At the SevenNet-l3i5 (machine-learned potential) level, tetragonal ordered LiCl0.2Br0.8 [I4/mmm] (remark: without LO-TO splitting) shows a highest zone-center phonon of 335 cm-1.
At the GGA-PBEsol level, rhombohedral Pb3Si3WO12 [R3] (remark: without LO-TO splitting) shows a highest zone-center phonon of 994 cm-1.
According to GGA-PBEsol, trigonal Hg3STe2 [P3m1] (uniaxial [0001] strain of +1.5%) (remark: without LO-TO splitting) has a highest zone-center phonon of 231 cm-1.
According to GGA-PBEsol, cubic AgCu3Br4 [P-43m] (remark: without LO-TO splitting) has a highest zone-center phonon of 169 cm-1.